DFT results

Compound & Space group & System & Functional & Result \\
\hline
Mg2SSe & R3m & (11-20) surface, 4.1 Å film & PBE & average nearest-neighbor distance 2.419 Å; film thickness (nucleus to nucleus) 2.786 Å; minimum nearest-neighbour distance 2.350 Å \\
niobium pentoxide(010) surface & Pmmn, No. 59 & 6.4 Å thick & PBEsol & average nearest-neighbor distance 1.871 Å; film thickness (nucleus to nucleus) 4.572 Å; minimum nearest-neighbour distance 1.824 Å \\
Hf4PtS8Se2 & Cm, No. 8 & nanosheet, 2L & PBE+D3(BJ) & average nearest-neighbor distance 2.513 Å; thickness between the outermost atoms 9.158 Å; mean layer spacing 5.864 Å \\
AgAuSSe(11-20) surface & R3m, No. 160 & 4.0 Å thick & LDA & average nearest-neighbor distance 2.366 Å; film thickness (nucleus to nucleus) 3.086 Å; minimum nearest-neighbour distance 2.316 Å \\
platinum tetrafluoride(110) surface & Fdd2, No. 43 & 6.8 Å thick & PBE & average nearest-neighbor distance 1.919 Å; film thickness (nucleus to nucleus) 6.094 Å; minimum nearest-neighbour distance 1.870 Å \\
IrPtGe2(010) surface & Pmc21, No. 26 & 18.8 Å thick & PBE & average nearest-neighbor distance 2.472 Å; film thickness (nucleus to nucleus) 17.34 Å; minimum nearest-neighbour distance 2.429 Å \\
In4GaSb5(11-20) surface & R3m, No. 160 & 7.0 Å thick & PBE & average nearest-neighbor distance 2.813 Å; film thickness (nucleus to nucleus) 5.262 Å; minimum nearest-neighbour distance 2.666 Å \\
Zr2CO(10-10) surface & R-3m, No. 166 & 4.7 Å thick & PBE & average nearest-neighbor distance 2.142 Å; film thickness (nucleus to nucleus) 4.503 Å; minimum nearest-neighbour distance 2.010 Å \\
Ga2TeSe & Cm, No. 8 & nanosheet, 2L & r2SCAN+D3(BJ) & average nearest-neighbor distance 2.484 Å; thickness between the outermost atoms 12.47 Å; mean layer spacing 7.385 Å \\
4H-Ag & P63/mmc & (0001) surface, 12.1 Å film & PBE & average nearest-neighbor distance 2.917 Å; film thickness (nucleus to nucleus) 9.655 Å; minimum nearest-neighbour distance 2.917 Å \\
NbC & P63/mmc & (0001) surface, 11.1 Å film & PBE & average nearest-neighbor distance 2.129 Å; film thickness (nucleus to nucleus) 9.007 Å; minimum nearest-neighbour distance 2.105 Å \\
Pt2Pd3(001) surface & Immm, No. 71 & 7.0 Å thick & PBE & average nearest-neighbor distance 2.713 Å; film thickness (nucleus to nucleus) 5.412 Å; minimum nearest-neighbour distance 2.706 Å \\
Li4Cu2AgAl(11-20) surface & R-3m, No. 166 & 4.2 Å thick & PBEsol & average nearest-neighbor distance 2.516 Å; film thickness (nucleus to nucleus) 3.425 Å; minimum nearest-neighbour distance 2.460 Å \\
ruthenium & - & slab cut parallel to the (111) plane, ≈11 Å thick, Ru → Co substitution at the outermost Ru sites & PBEsol & average nearest-neighbor distance 2.542 Å; thickness between the outermost atoms 8.315 Å; substituent–host nearest-neighbor distance in the film 2.512 Å \\
BiNbC2 & R3m, No. 160 & nanosheet, 4L & PBE+D3(BJ) & average nearest-neighbor distance 2.121 Å; thickness between the outermost atoms 25.07 Å; mean layer spacing 7.131 Å \\
InAl4P5 & R3m & (11-20) surface, 7.8 Å film & PBEsol & average nearest-neighbor distance 2.355 Å; film thickness (nucleus to nucleus) 6.821 Å; minimum nearest-neighbour distance 2.322 Å \\
Nb3Co8 & C2/m & (100) surface, 8.0 Å film & PBE & average nearest-neighbor distance 2.464 Å; film thickness (nucleus to nucleus) 7.268 Å; minimum nearest-neighbour distance 2.406 Å \\
Ga2PAs & P3m1 & (11-20) surface, 5.9 Å film & PBEsol & average nearest-neighbor distance 2.367 Å; film thickness (nucleus to nucleus) 4.467 Å; minimum nearest-neighbour distance 2.298 Å \\
orthorhombic manganese phosphide(001) surface & Pnma, No. 62 & 8.8 Å thick & PBE & average nearest-neighbor distance 2.281 Å; film thickness (nucleus to nucleus) 8.030 Å; minimum nearest-neighbour distance 2.245 Å \\
silver cobalt oxide(11-20) surface & R-3m, No. 166 & 7.1 Å thick & PBEsol & average nearest-neighbor distance 1.906 Å; film thickness (nucleus to nucleus) 5.593 Å; minimum nearest-neighbour distance 1.820 Å \\
PdZn & - & slab cut parallel to the (101) plane, ≈9 Å thick, Zn → Mg substitution at the outermost Zn sites & PBE & average nearest-neighbor distance 2.629 Å; thickness between the outermost atoms 7.218 Å; substituent–host nearest-neighbor distance in the film 2.706 Å \\
α-tin monoxide & - & nanosheet, 4L & rev-vdW-DF2 & average nearest-neighbor distance 2.245 Å; thickness between the outermost atoms 16.98 Å; mean layer spacing 4.879 Å \\
In3P2As & P3m1 & (11-20) surface, 4.2 Å film & PBEsol & average nearest-neighbor distance 2.506 Å; film thickness (nucleus to nucleus) 2.832 Å; minimum nearest-neighbour distance 2.484 Å \\
SnBi & - & slab cut parallel to the (100) plane, ≈9 Å thick, Sn → In substitution at the outermost Sn sites & PBE & average nearest-neighbor distance 3.156 Å; thickness between the outermost atoms 6.185 Å; substituent–host nearest-neighbor distance in the film 3.189 Å \\